Crystal; Space group; Case; Method; Remark; Result; experiment
PbCu2O3; Pmmn, #59; -; HSE06, on the structure from r2SCAN+U+rVV10, of the electrons alone, at long wavelengths; -; "refractive index n 2.341; refractive index anisotropy (Δn) 0.469"; -
AgAuInAlTe4; I-4; -; hybrid DFT (HSE06); -; theoretical band gap 1.1 eV; -
(1 1 0)-oriented Sc2GeS5 surface; P-1, #2; -; DFT (r2SCAN); -; surface formation energy 0.4 J/m2; -
KHfTe2; R-3m, #166; -; DFT (r2SCAN); -; V/N 31 Å3/atom; -
RhIrSe3; P21/c, #14; -; r2SCAN+rVV10; -; E_form -0.4 eV atom⁻¹; -
Na2PbNiO4; P4122; temperature: 300; Boltzmann equation in r2SCAN+U; without scattering by spins; "mean phonon thermal conductivity κph at room temperature calculated using r2SCAN with a Hubbard U correction 4.79 W m-1 K-1; smallest principal value of the lattice thermal conductivity tensor at room temperature from the Boltzmann transport equation with r²SCAN+U 4.39 W m-1 K-1; lattice thermal conductivity anisotropy κ_max/κ_min at room temperature (r2SCAN+U, BTE) 1.27"; -
Dy2MgPd2; P4/mbm, #127; -; DFT (r2SCAN); -; bulk resistivity at room temperature 37 micro-ohm cm; -
BiInSe; Pnma, #62; -; r2SCAN+rVV10; -; "shear modulus 17 GPa; elastic modulus (E) 42 GPa"; -
ThOs4As10P2; C2/m, #12; -; DFT (PBEsol); -; E_form -0.4 eV atom⁻¹; -
LaCuTeSe; P21/c, #14; -; r2SCAN+rVV10; -; "ρ_calc 6.86 g/cm^3; formation energy with respect to competing phases -10 meV/atom; cohesive energy Ec 4.81 eV atom⁻¹"; -
orthorhombic zinc germanium dinitride; -; -; r2SCAN+rVV10; -; magnetic moment 0.0 μB per atom; -
(1 0 0)-oriented ordered Cd0.5Zn0.5S2 surface; P21/c, #14; -; DFT (r2SCAN); -; surface formation energy 0.3 J/m2; -
In2AlN3; Cmc21; -; hybrid DFT (HSE06); -; highest principal lattice thermal conductivity at room temperature from the Peierls–Boltzmann equation with the HSE06 hybrid functional 56.37 W m-1 K-1; -
ZrPd2; I4/mmm; -; r2SCAN, from the Fermi surface; -; average plasma frequency 4.42 eV; -
Na2AuBi; Cmcm; temperature: 600, bands: hse06, carriers: electrons, doping: 19; AMSET without the carriers' screening of phonons (r2SCAN's bands fitted to HSE06's, with spin-orbit coupling); -; Seebeck coefficient calculated with AMSET at 600 K and an electron concentration of 10¹⁹ cm⁻³ -300 μV K⁻¹; -
Mo3B4; Immm; spin-orbit: if heavy; DFT (r2SCAN); -; "logarithmic average phonon frequency ω_log in r2SCAN, including any spin-orbit correction 25.5 meV; clean-limit λL (r2SCAN, SOC-corrected where applicable) 44 nm; r2SCAN superconducting coherence length in the clean limit, including any spin-orbit correction 33 nm; r2SCAN Fermi-surface spread of the superconducting gap Δk, including any spin-orbit correction 49 %; λ⟨ω²⟩ (r2SCAN, with any SOC correction) 1064 meV²"; -
AlMoO3; P21/m, #11; -; HSE06 with independent particles; -; "Vd (HSE06 bands) 18.8; independent-particle optical dielectric constant from the HSE06 band structure 3.93; α at 193 nm based on the HSE06 electronic structure 4.27 per μm"; -
RbBa2GaTe4; Pnma, #62; -; hybrid DFT (HSE06); -; theoretical minimum direct energy gap 2.59 eV; -
Ag2CdGeS4; I-42m; temperature: 300; Boltzmann equation in r2SCAN; -; "average κL at room temperature (BTE, r2SCAN) 0.60 W m-1 K-1; 300 K lattice thermal conductivity (LTC) in the lowest-κ direction from r2SCAN Boltzmann transport calculations 0.47 W m-1 K-1; κL,max/κL,min at room temperature (r2SCAN, BTE) 1.42; average phonon broadening relative to mode frequency at room temperature from the BTE with the r2SCAN functional 5.71 %; proportion of κL due to wave-like phonon tunnelling at room temperature (Boltzmann equation, r2SCAN) 24.11 %"; -
Cr2N (chromium heminitride); P21/c, #14; -; DFT (r2SCAN); -; B0 134 GPa; Cr2N (P-31m): bulk modulus = 275 GPa
NbTeS4; Cmc21, #36; -; vdW-DF3-opt2; -; E_form -0.5 eV atom⁻¹; -
Ra2FeWO6; I4/mmm, #139; -; r2SCAN+U; -; "maximum atomic magnetic moment μ_max 3.46 μB; magnetic polarization J 0.00 T; min(E_non-FM) − EFM -7 meV per magnetic atom"; -
(4 1 0)-oriented TiSnO4 surface; Pbca, #61; -; DFT (r2SCAN); -; surface formation energy 1.2 J/m2; -
Ga7AsN8; Cm, #8; carriers: electrons; HSE06 with spin-orbit coupling where it matters, over all directions; -; conduction-band effective mass 0.57 m0; -